DFT results

MACE-MPA-0 (machine-learned potential) run on orthorhombic RhSn2 (#64), +1% biaxial strain in the (010) plane finished: total energy per atom referenced to zero strain = 1.961 meV per atom, mean in-plane stress σ_∥ (positive = tensile) = 1.491 GPa
EAM (force field) run on orthorhombic Ti2Co3NiAl10 (#38), +0.8% uniaxial strain along [010] (remark: doubtful: it relaxed to a cell whose proportions differ from the given one's by over 8%) finished: total energy per atom referenced to zero strain = 0.301 meV per atom, uniaxial stress σ (positive in tension) = 0.774 GPa
PET-OMat-S (machine-learned potential) run on γ′-trinickel aluminide, +1% biaxial strain in the (001) plane finished: total energy per atom referenced to zero strain = 1.307 meV per atom, mean in-plane stress σ_∥ (positive = tensile) = 1.817 GPa
PET-OMat-S (machine-learned potential) run on SrCaNb2O6 (Pmn21), +0.75% uniaxial strain along [010] finished: total energy per atom referenced to zero strain = 0.365 meV per atom, uniaxial stress σ (positive in tension) = 1.158 GPa
rev-vdW-DF2 run on rhombohedral PbBi2S4 (#166), -2% biaxial strain in the (0001) plane finished: total energy per atom referenced to zero strain = 6.295 meV per atom, mean in-plane stress σ_∥ (positive = tensile) = -1.915 GPa
DFT (r2SCAN) run on triclinic In2AlGaSe6 (#1), +2.25% uniaxial strain along [001] finished: total energy per atom referenced to zero strain = 2.238 meV per atom, uniaxial stress σ (positive in tension) = 1.210 GPa
PET-MAD-S 1.6 (machine-learned potential) run on tetragonal NaTaF6 (sodium hexafluorotantalate) (#132), +6.75% shear strain between [001] and [110] finished: total energy per atom referenced to zero strain = 0.433 meV per atom, shearing stress (τ) = 0.229 GPa
DFT (r2SCAN) run on tetragonal BaCu2S2 (#139), +3.6% shear strain between [001] and [100] finished: total energy per atom referenced to zero strain = 2.263 meV per atom, shearing stress (τ) = 1.011 GPa
DFT (r2SCAN) run on Ir7RhNi2 (P3m1), +3% uniaxial strain along [0001], other dimensions held finished: total energy per atom referenced to zero strain = 18.78 meV per atom, uniaxial stress σ (positive in tension) = 14.01 GPa
PET-MAD-S 1.6 (machine-learned potential) run on tetragonal Ga3Al2As5 (#119), -1% biaxial strain in the (001) plane finished: total energy per atom referenced to zero strain = 1.529 meV per atom, mean in-plane stress σ_∥ (positive = tensile) = -1.082 GPa
hybrid DFT (HSE06) run on wurtzite InSb (P63mc), +2.4% uniaxial strain along [0001], other dimensions held (remark: doubtful: the k-mesh, or the interpolation on it, may be too coarse) finished: total energy per atom referenced to zero strain = 6.692 meV per atom, uniaxial stress σ (positive in tension) = 2.489 GPa
DFT-PBEsol run on trigonal Ga2Al4AsBi5 (#156), +2% biaxial strain in the (11-20) plane finished: total energy per atom referenced to zero strain = 6.193 meV per atom, mean in-plane stress σ_∥ (positive = tensile) = 1.558 GPa
DFT (r2SCAN) run on LaTlSeTe (P-6m2), -1.6% biaxial strain in the (0001) plane finished: total energy per atom referenced to zero strain = 3.574 meV per atom, mean in-plane stress σ_∥ (positive = tensile) = -1.002 GPa
DFT-PBEsol run on Sn2Ge3SSe4 (R3m), +2.4% biaxial strain in the (10-10) plane finished: total energy per atom referenced to zero strain = 6.146 meV per atom, mean in-plane stress σ_∥ (positive = tensile) = 1.764 GPa
PET-OMat-S+D3(BJ) (machine-learned potential) run on C8H8BrNO2 (P21), +2.25% shear strain between [100] and [010] finished: total energy per atom referenced to zero strain = 0.017 meV per atom, shearing stress (τ) = 0.130 GPa
PET-OMAD-S (machine-learned potential) run on trigonal In2Al6Sb5As3 (#156), -1.5% biaxial strain in the (0001) plane, other dimensions held finished: total energy per atom referenced to zero strain = 5.086 meV per atom, mean in-plane stress σ_∥ (positive = tensile) = -2.001 GPa
DFT-PBEsol run on rhombohedral In2Ga5PSb6 (#160), +1.2% uniaxial strain along [0001] finished: total energy per atom referenced to zero strain = 1.098 meV per atom, uniaxial stress σ (positive in tension) = 1.056 GPa
DFT (r2SCAN) run on orthorhombic Zr3NiO (#63), +1.5% biaxial strain in the (010) plane finished: total energy per atom referenced to zero strain = 6.513 meV per atom, mean in-plane stress σ_∥ (positive = tensile) = 4.271 GPa
DFT (r2SCAN) run on monoclinic Ni4SiGe3 (#6), -1.5% biaxial strain in the (010) plane (remark: doubtful) finished: total energy per atom referenced to zero strain = 3.963 meV per atom
DFT (r2SCAN) run on Ca3GeO (Imma), +0.75% uniaxial strain along [010] finished: total energy per atom referenced to zero strain = 0.434 meV per atom, uniaxial stress σ (positive in tension) = 0.888 GPa
PET-OMAD-S (machine-learned potential) run on tetragonal CdAs2 (cadmium diarsenide) (#98), +1.6% biaxial strain in the (100) plane, other dimensions held finished: total energy per atom referenced to zero strain = 3.765 meV per atom, mean in-plane stress σ_∥ (positive = tensile) = 1.459 GPa
PET-OMAD-S (machine-learned potential) run on monoclinic K2Ga2As3 (#14), +2.25% uniaxial strain along [100], other dimensions held finished: total energy per atom referenced to zero strain = 2.502 meV per atom, uniaxial stress σ (positive in tension) = 1.343 GPa
SevenNet-l3i5+D3(BJ) (machine-learned potential) run on trigonal MgZn2O3 (#156), +1.2% uniaxial strain along [11-20] finished: total energy per atom referenced to zero strain = 0.585 meV per atom, uniaxial stress σ (positive in tension) = 1.290 GPa
Stillinger-Weber (force field) run on Cd3Zn3S2Se4 (Pm), +1.6% biaxial strain in the (001) plane, other dimensions held finished: total energy per atom referenced to zero strain = 6.161 meV per atom, mean in-plane stress σ_∥ (positive = tensile) = 2.501 GPa
PET-OMAD-S (machine-learned potential) run on La3Rh4Ge4 (Immm), +3% biaxial strain in the (001) plane finished: total energy per atom referenced to zero strain = 12.49 meV per atom, mean in-plane stress σ_∥ (positive = tensile) = 3.215 GPa
DFT (r2SCAN) run on trigonal AuAgPd2In2 (#156), +3% biaxial strain in the (0001) plane (remark: doubtful) finished: total energy per atom referenced to zero strain = 22.84 meV per atom
DFT (r2SCAN) run on hexagonal NbMoIr6 (#187), +0.8% uniaxial strain along [1-100] finished: total energy per atom referenced to zero strain = 1.489 meV per atom, uniaxial stress σ (positive in tension) = 4.180 GPa
MACE-MPA-0 (machine-learned potential) run on tetragonal Cs2InH5 (#123), +2% uniaxial strain along [110] finished: total energy per atom referenced to zero strain = 0.440 meV per atom, uniaxial stress σ (positive in tension) = 0.310 GPa
DFT-PBEsol run on Hf5Zn3 (P4/mmm), -3% biaxial strain in the (001) plane, other dimensions held (remark: doubtful) finished: total energy per atom referenced to zero strain = 29.36 meV per atom
WC run on NaCl-type tin selenide, +2.25% biaxial strain in the (111) plane, other dimensions held finished: total energy per atom referenced to zero strain = 9.260 meV per atom, mean in-plane stress σ_∥ (positive = tensile) = 2.597 GPa
DFT (r2SCAN) run on Sr4PdAu3 (Pmm2), +1.5% uniaxial strain along [001], other dimensions held finished: total energy per atom referenced to zero strain = 1.226 meV per atom, uniaxial stress σ (positive in tension) = 0.973 GPa
BLYP run on trigonal Te (tellurium) (#152), +1.2% uniaxial strain along [0001] finished: total energy per atom referenced to zero strain = 0.650 meV per atom, uniaxial stress σ (positive in tension) = 0.409 GPa